Simulation summary

## MgCdZn5S7 (space group R3m)
PBEsol results
ΔE$_{f}$: -0.87 eV atom⁻¹

## Ni$_{2}$Ga$_{2}$Pb (space group P$\bar{3}$m1, #164)
LDA results
ΔE$_{f}$: -0.13 eV atom⁻¹